## LaZr2Ir2 (I4/mmm), (100) surface, 4.5 Å film
optB88-vdW results
density of states within about 0.2 eV of the Fermi level: 1.013 states/eV per atom

## RuIr<sub>5</sub> (No. 123), (110) surface, 5.7 Å thick
LDA results
remark: doubtful
density of states within about 0.2 eV of the Fermi level: 1.269 states/eV per atom

## TiTa<sub>2</sub>NbC<sub>4</sub> (No. 119), (100) surface, 8.8 Å thick
HSE12s results
density of states within about 0.2 eV of the Fermi level: 0.250 states/eV per atom

## Y<sub>2</sub>Pt<sub>4</sub>InGa (No. 164), (10-10) surface, 11.5 Å thick
optB86b-vdW results
density of states within about 0.2 eV of the Fermi level: 0.516 states/eV per atom

## IrNiO4 (P2/c), (001) surface, 7.5 Å film
r²SCAN results
density of states within about 0.2 eV of the Fermi level: 0.428 states/eV per atom
spin polarisation near the Fermi level: 22.00 %
largest spin moment on one atom: 1.371 μB

## Nb<sub>2</sub>Se<sub>3</sub> (No. 156), ultrathin sheet, 2L
LDA results
density of states within about 0.2 eV of the Fermi level: 0.488 states/eV per atom

## PdAu<sub>2</sub>Zn<sub>2</sub> (No. 166)
r2SCAN+SOC results
density of states within about 0.2 eV of the Fermi level: 0.210 states/eV per atom

## BaPdCuGa (R3m)
WC results
density of states within about 0.2 eV of the Fermi level: 0.624 states/eV per atom
mean Fermi velocity: 5.024 10⁵ m/s

## Sc<sub>3</sub>RuRh<sub>2</sub>Ga<sub>3</sub> (No. 189)
r²SCAN results
density of states within about 0.2 eV of the Fermi level: 0.714 states/eV per atom

## ZrTa2N (P4/nmm), (100) surface, 6.6 Å film
PBEsol results
density of states within about 0.2 eV of the Fermi level: 0.872 states/eV per atom

## Pt<sub>3</sub>Ag<sub>2</sub> (No. 164)
PBEsol results
density of states within about 0.2 eV of the Fermi level: 0.840 states/eV per atom

## Co<sub>3</sub>PdNi<sub>2</sub> (No. 187), (11-20) surface, 5.1 Å thick
HSE06 results
density of states within about 0.2 eV of the Fermi level: 0.247 states/eV per atom

## V<sub>4</sub>AuSiC<sub>2</sub> (No. 187), (11-20) surface, 4.4 Å thick
HSE06 results
density of states within about 0.2 eV of the Fermi level: 0.367 states/eV per atom

## YScNi<sub>2</sub>Zn (No. 44), (010) surface, 10.4 Å thick
PBEsol results
density of states within about 0.2 eV of the Fermi level: 0.886 states/eV per atom

## LaZnSi (No. 187), (11-20) surface, 16.7 Å thick
HSE06 results
density of states within about 0.2 eV of the Fermi level: 0.590 states/eV per atom

## HfCuZn (P-62m), (10-10) surface, 5.8 Å film
BLYP results
density of states within about 0.2 eV of the Fermi level: 1.044 states/eV per atom

## Sc2HfIn3 (P4/mmm), (110) surface, 4.5 Å film
HSE06 results
density of states within about 0.2 eV of the Fermi level: 0.837 states/eV per atom

## Hf<sub>6</sub>PtSe<sub>2</sub> (No. 189), (10-10) surface, 6.4 Å thick
HISS results
density of states within about 0.2 eV of the Fermi level: 0.723 states/eV per atom

## TaRh<sub>2</sub> (No. 141), (001) surface, 17.9 Å thick
HSE06 results
density of states within about 0.2 eV of the Fermi level: 0.357 states/eV per atom

## ZrTe2 (R-3m), sheet, 1 layer
r2SCAN+D3(BJ) results
density of states within about 0.2 eV of the Fermi level: 0.252 states/eV per atom

## NiAu2CuSn2 (Immm), (100) surface, 7.9 Å film
r2SCAN+rVV10 results
remark: doubtful
density of states within about 0.2 eV of the Fermi level: 0.373 states/eV per atom

## NbRhNi (No. 38), (100) surface, 9.6 Å thick
HSE06 results
density of states within about 0.2 eV of the Fermi level: 0.473 states/eV per atom

## TaRu3Al2 (P4/mmm), (110) surface, 8.7 Å film
HSE06 results
remark: doubtful
density of states within about 0.2 eV of the Fermi level: 0.433 states/eV per atom

## CaLaZnIn, (110) film, about 8 Å thick, with Sr for the outermost Ca
r²SCAN results
density of states within about 0.2 eV of the Fermi level: 0.540 states/eV per atom

## Y<sub>2</sub>AsSb (No. 194)
HSE06 results
density of states within about 0.2 eV of the Fermi level: 0.111 states/eV per atom

## CrB-type manganese monoboride
SOGGA results
density of states within about 0.2 eV of the Fermi level: 0.533 states/eV per atom
mean Fermi velocity: 2.923 10⁵ m/s
spin polarisation near the Fermi level: 13.09 %
largest spin moment on one atom: 1.839 μB

## Sc<sub>5</sub>PSe<sub>4</sub> (No. 87), (100) surface, 8.5 Å thick
HSE06 results
density of states within about 0.2 eV of the Fermi level: 0.375 states/eV per atom

## CaLa<sub>2</sub>P, thin film exposing the (11-20) face, ≈8-Å-thick layer with the outermost Ca substituted by Mg, indices in the ordered crystal's lattice basis
LDA results
density of states within about 0.2 eV of the Fermi level: 1.261 states/eV per atom

## ScCoP (No. 62), (010) surface, 5.6 Å thick
HISS results
density of states within about 0.2 eV of the Fermi level: 0.456 states/eV per atom

## Sc3Ir2Cu (Cmmm)
r²SCAN results
density of states within about 0.2 eV of the Fermi level: 0.491 states/eV per atom

## TiW<sub>8</sub> (No. 139)
vdW-DF2 results
density of states within about 0.2 eV of the Fermi level: 0.379 states/eV per atom

## MgIr<sub>2</sub> (No. 194), (10-10) surface, 8.9 Å thick
r²SCAN results
density of states within about 0.2 eV of the Fermi level: 0.688 states/eV per atom